First-principles data

With r2SCAN+rVV10 on rescaled r2SCAN geometries, we obtain for F trapped at a vacancy of Ta in tantalum(III) nitride (P-62m) (lowest in energy of the symmetry-distinct Ta sites, F coordination: 3 Ta + 6 N, incl. vacancy formation, reference states: gaseous F2 for F, pure element for the removed Ta) (remark: not checked against measurements) an E_sol (no ZPE) of 0.20 eV and a solution energy with zero-point vibrational energy (ZPVE) evaluated at the r2SCAN level of 0.26 eV.

With PBE0-D3(BJ) on r2SCAN+rVV10 geometries, we obtain for one H2O molecule in amorphous SiOCN with 11 at.% H (Si40O40N18C10H14 model) (guest in the most stable position of one cell, its centre 2.18 Å from the nearest atom of the empty glass, nearest guest–host pair O–H at 2.04 Å) (remark: not checked against measurements; the glass is a bond-switching model; for the intact gas, which may also react with the glass) a solution energy E_sol (gas-phase reference, negative = bound) of -0.65 eV.

With RPBE on r2SCAN geometries, we obtain for the point defect Al_{C} in ditantalum carbide (P-3m1) (element-rich limits at μi = μi(pure element) or where a vacancy formation energy reaches zero, other compounds neglected) (remark: not checked against measurements) a solution energy of Al under Ta-rich conditions, relative to bulk Al of 4.42 eV and a solution energy of Al under C-rich conditions, relative to bulk Al of 6.41 eV.

With PBE0-D3(BJ) on r2SCAN+rVV10 geometries, we obtain for one Ar atom in a-ZrO2 (guest in the most stable position of one cell, its centre 2.11 Å from the nearest atom of the empty glass, nearest guest–host pair Ar–O at 2.64 Å) (remark: not checked against measurements; a learned potential made the glass; bonds of the glass change) a solution energy E_sol (gas-phase reference, negative = bound) of 1.20 eV.

With RPBE on r2SCAN geometries, we obtain for the point defect Li_{Al} in scandium trialuminide (Pm-3m) (remark: not checked against measurements) a solution energy of Li relative to bulk Li and bulk Al of 0.22 eV.

With RPBE on rescaled r2SCAN geometries, we obtain for the point defect F_{i} in dinickel silicide (Pnma) (most favorable position, F surrounded by 1 Si and 3 Ni atoms, supplied by HF decomposition with H2 evolution) (remark: not checked against measurements) an E_sol (no ZPE) of 3.96 eV and a solution energy with zero-point vibrational energy (ZPVE) evaluated at the r2SCAN level of 3.91 eV.

Calculations on one Ne atom in amorphous SiO2 containing one OH for every six silicon atoms (simulated as Si36O75H6) (guest in the most stable position of one cell, its centre 3.27 Å from the nearest atom of the empty glass, nearest guest–host pair Ne–O at 3.27 Å) with r2SCAN+rVV10 (remark: not checked against measurements; the glass is a bond-switching model) yield a solution energy E_sol (gas-phase reference, negative = bound) of -0.15 eV and a ZPE term in the dissolution energy of 0.01 eV.

Calculations on an extra Rh atom in amorphous W50Si20N30 (relaxed from the largest voids, mean over sites) with r²SCAN (remark: not checked against measurements; a learned potential made the glass) yield an incorporation energy with respect to bulk Rh of 0.11 eV.

Calculations on one Na interstitial in organosilicate glass (SiCOH) with one CH3 per Si (charge state 0, averaged over the lowest-energy site in each cell) with HSE06 on r2SCAN geometries (remark: not checked against measurements; the glass is a bond-switching model) yield a solution energy relative to a free Na atom of 0.11 eV.

With RPBE on r2SCAN geometries, we obtain for the point defect Cu_{Co} in cobalt disilicide (Fm-3m) (remark: not checked against measurements) a solution energy of Cu relative to bulk Cu and bulk Co of 1.27 eV.

Calculations on one H2O molecule in fluorinated silica glass (SiOF) at 7 at.% F (simulated as Si36F8O68) (guest in the most stable position of one cell, its centre 3.23 Å from the nearest atom of the empty glass, nearest guest–host pair H–F at 2.33 Å) with r2SCAN+rVV10 (remark: not checked against measurements; the glass is a bond-switching model) yield a solution energy E_sol (gas-phase reference, negative = bound) of -0.57 eV and a ZPE term in the dissolution energy of 0.06 eV.

With rev-vdW-DF2 on r2SCAN+rVV10 geometries, we obtain for one Xe atom in amorphous SiO2 (low density) (guest in the most stable position of one cell, its centre 3.7 Å from the nearest atom of the empty glass, nearest guest–host pair Xe–O at 3.71 Å) (remark: not checked against measurements; the glass is a bond-switching model) a solution energy E_sol (gas-phase reference, negative = bound) of -0.36 eV.

Calculations on the point defect C_{i} in Ni2Al3 (P-3m1) (minimum-energy position, 1 Ni and 4 Al around C, diamond as the C reservoir) with RPBE on rescaled r2SCAN geometries (remark: not checked against measurements) yield an E_sol (no ZPE) of 2.68 eV.

Calculations on one Ne atom in sp²-bonded amorphous BN (guest in the most stable position of one cell, its centre 3.02 Å from the nearest atom of the empty glass, nearest guest–host pair Ne–B at 3.03 Å) with r2SCAN on r2SCAN+rVV10 geometries (remark: not checked against measurements; the glass is a bond-switching model) yield a solution energy E_sol (gas-phase reference, negative = bound) of -0.07 eV.

With r²SCAN, we obtain for an additional Co atom in F-doped silica glass (SiOF) with 7% F (q = +1 e, Fermi level in mid-gap, arithmetic mean over the global-minimum sites of the cells) (remark: not checked against measurements; the glass is a bond-switching model) an incorporation energy with respect to bulk Co of 2.61 eV and a solution energy relative to a free Co atom of -2.02 eV.

Calculations on interstitial Cu in amorphous Ta3N5 (q = +1 e, Fermi level in mid-gap, arithmetic mean over the global-minimum sites of the cells) with r²SCAN (remark: not checked against measurements; a learned potential made the glass) yield an incorporation energy with respect to bulk Cu of -0.49 eV and a solution energy relative to a free Cu atom of -4.39 eV.

Calculations on one Ne atom in amorphous Si2N2O (at one cell's lowest site, centred 2.74 Å from the nearest atom of the undisturbed glass, closest contact Ne to O 2.76 Å) with r2SCAN on r2SCAN+rVV10 geometries (remark: not checked against measurements; a learned potential made the glass) yield a solution energy E_sol (gas-phase reference, negative = bound) of -0.01 eV.

With PBEsol on r2SCAN geometries, we obtain for an interstitial Ga in p-OSG (SiCOH), CH3/Si = 2/3 (q = +1 e, Fermi level in mid-gap, arithmetic mean over the global-minimum sites of the cells) (remark: not checked against measurements; the glass is a bond-switching model) an incorporation energy with respect to bulk Ga of 1.38 eV and a solution energy relative to a free Ga atom of -1.68 eV.

With r²SCAN, we obtain for the point defect F_{i} in ruthenium monoaluminide (Pm-3m) (energetically preferred site, F with 2 Al and 2 Ru neighbors, referenced to F2 gas) (remark: not checked against measurements) an E_sol (no ZPE) of 0.88 eV and an E_sol (with ZPE) of 0.91 eV.

With RPBE on r2SCAN geometries, we obtain for interstitial Al in amorphous TiN (initial guess: largest voids, structure relaxed, mean across sites) (remark: not checked against measurements; a learned potential made the glass; the glass settled further at some sites) an incorporation energy with respect to bulk Al of 0.65 eV.

Calculations on an extra Al atom in amorphous SiO2 of ordinary density, built by bond switching (charge +1, Fermi level at mid-gap, mean over cells' lowest sites) with PBEsol on r2SCAN geometries (remark: not checked against measurements; the glass is a bond-switching model) yield an incorporation energy with respect to bulk Al of 1.11 eV and a solution energy relative to a free Al atom of -2.70 eV.

With rev-vdW-DF2 on r2SCAN+rVV10 geometries, we obtain for one CO molecule in a-Si:H with 10 at.% H (H12Si108 model) (guest in the most stable position of one cell, its centre 2.34 Å from the nearest atom of the empty glass, nearest guest–host pair C–H at 2.35 Å) (remark: not checked against measurements; a learned potential made the glass; for the intact gas, which may also react with the glass) a solution energy E_sol (gas-phase reference, negative = bound) of 0.00 eV.

With PBE0-D3(BJ) on r2SCAN+rVV10 geometries, we obtain for one H2 molecule in a-Al3O3N (guest in the most stable position of one cell, its centre 2.27 Å from the nearest atom of the empty glass, nearest guest–host pair H–O at 2.07 Å) (remark: not checked against measurements; a learned potential made the glass; for the intact gas, which may also react with the glass) a solution energy E_sol (gas-phase reference, negative = bound) of 0.33 eV.

Calculations on Mo on W's site in W2C (P-31m) (rich limits set by the pure elements or spontaneous vacancies, ignoring other compounds) with r²SCAN (remark: not checked against measurements) yield a solution energy of Mo under W-rich conditions, relative to bulk Mo of -0.24 eV and a solution energy of Mo under C-rich conditions, relative to bulk Mo of -0.28 eV.

Calculations on the point defect Mo_{Ni} in nickel monoaluminide (Pm-3m) (element-rich limits at μi = μi(pure element) or where a vacancy formation energy reaches zero, other compounds neglected) with optB86b-vdW on r2SCAN geometries (remark: not checked against measurements) yield a solution energy of Mo under Ni-rich conditions, relative to bulk Mo of 1.90 eV and a solution energy of Mo under Al-rich conditions, relative to bulk Mo of 0.84 eV.

Calculations on the point defect Cu_{Ti} in dititanium nitride (P4_2/mnm) with optB86b-vdW on r2SCAN geometries (remark: not checked against measurements) yield a solution energy of Cu relative to bulk Cu and bulk Ti of 3.22 eV.

Calculations on interstitial Ru in amorphous W4N (initial guess: largest voids, structure relaxed, mean across sites) with RPBE on r2SCAN geometries (remark: not checked against measurements; a learned potential made the glass) yield an incorporation energy with respect to bulk Ru of 1.02 eV.

With PBEsol on r2SCAN geometries, we obtain for interstitial Mg in amorphous Si2N2O (q = +2 e, Fermi level in mid-gap, arithmetic mean over the global-minimum sites of the cells) (remark: not checked against measurements; a learned potential made the glass; the guest binds to a flaw of the glass in some cells) an incorporation energy with respect to bulk Mg of -0.12 eV and a solution energy relative to a free Mg atom of -1.83 eV.

With PBE0-D3(BJ) on r2SCAN+rVV10 geometries, we obtain for one Kr atom in non-crystalline SiCN hydrogenated to 39 at.% H (cell formula Si36N22C28H54) (guest in the most stable position of one cell, its centre 2.17 Å from the nearest atom of the empty glass, nearest guest–host pair Kr–H at 2.80 Å) (remark: not checked against measurements; the glass is a bond-switching model) a solution energy E_sol (gas-phase reference, negative = bound) of -0.14 eV.

Calculations on an extra Al atom in organosilicate glass (SiCOH) with CH2 as a quarter of its bridges (charge 0, mean over cells' lowest sites) with r2SCAN+rVV10 on r2SCAN geometries (remark: not checked against measurements; the glass is a bond-switching model) yield an incorporation energy with respect to bulk Al of 1.94 eV and a solution energy relative to a free Al atom of -1.80 eV.

Calculations on interstitial F in Pd2Si (P-62m) (most stable site, F next to 1 Si, F taken from F2 gas) with PBEsol on rescaled r2SCAN geometries (remark: not checked against measurements) yield an E_sol (no ZPE) of -0.68 eV and a solution energy with zero-point vibrational energy (ZPVE) evaluated at the r2SCAN level of -0.66 eV.

With DD-PBE0 on r2SCAN geometries, we obtain for a-SiO2 of ordinary density, built by bond switching, containing one interstitial In atom (q = +2 e, Fermi level in mid-gap, arithmetic mean over the global-minimum sites of the cells) (remark: not checked against measurements; the glass is a bond-switching model) a solution energy relative to a free In atom of 0.35 eV.